PBE+U gives GdNi9Sn4 in I4/mcm a volume of 15.2 Å³ per atom.

r2SCAN gives Mg4TiSiO8 in F-43m an elastic constant C44 of 110.0 GPa, a Poisson's ratio (Hill average) of 0.260, a longitudinal speed of sound in a polycrystal of 9.274 km/s, a transverse speed of sound in a polycrystal of 5.279 km/s and an elastic Debye temperature of 812.2 K.

PBE+U gives Sr2NiGaF9 in P21 a calculated gap between filled and empty bands at the mesh's k-points, which can be wider than the band gap (0 if under 0.1 eV) of 4.92 eV.

PET-OMAD-S (machine-learned potential) predicts that In2NSb in P-4m2 (remark: without LO-TO splitting) has a top optical phonon of 404 cm⁻¹.

PBE predicts that PtPd2NiSi4 in Pm has a density of states within about 0.2 eV of the Fermi level of 0.278 states/eV per atom.

LDA gives ordered Ge0.25Si0.75 in P3m1 ((10-10) biaxial strain, ε = -1%) a volume of 20.0 Å³ per atom.

PET-OMat-S (machine-learned potential) gives TaNi6Ge3Si3 in P-6m2 a shear modulus (Hill average) of 74.44 GPa, a Young's modulus (Hill average) of 194.0 GPa, an elastic constant C11 of 233.3 GPa, an elastic constant C12 of 117.2 GPa, an elastic constant C13 of 111.4 GPa and an elastic constant C33 of 351.3 GPa.

PET-OMAD-S (machine-learned potential) gives TiNbMoSi6 in P2 ((001) biaxial strain, ε = -1.2%) a volume of 13.5 Å³ per atom.

PBEsol predicts that In2GeSiO7 in Cm (under biaxial strain of -2.25% in the (001) plane, other dimensions fixed) has a hole mass (harmonic mean over directions) of 1.978 m_e and a mean in-plane stress, positive in tension of -6.640 GPa.

HSE06 predicts that ordered ZnS0.5Se0.5 in P3m1 (at p = 0.5 GPa) has a calculated band gap of 2.77 eV.

vdW-DF predicts that ZrOS in P3m1 has an energy of formation of -2.60 eV per atom.

PBE+D3(BJ) gives W3MoSe8 in Imm2 (-1% biaxial strain in the (001) plane) a hole mass (harmonic mean over directions) of 0.836 m_e, an energy relative to the unstrained cell of 1.919 meV/atom and a mean in-plane stress, positive in tension of -1.498 GPa.

Stillinger-Weber (force field) gives ordered Cd0.5Hg0.5Te in P-4m2 (at p = 2 GPa) a volume of 32.4 Å³ per atom.

LDA gives rock-salt ZnO in Fm-3m (-0.5% biaxial strain in the (001) plane) a lowest optical phonon at the zone centre (negative if imaginary) of 221.5 cm⁻¹.

PBEsol predicts that Pb2HfTiO6 in P4/mmm has a volume of 13.1 Å³ per atom.

PBEsol gives ordered Hf0.25Ti0.25Zr0.5O2 in P-42m (ε_[001] = +1.5%, uniaxial) a volume of 10.8 Å³ per atom.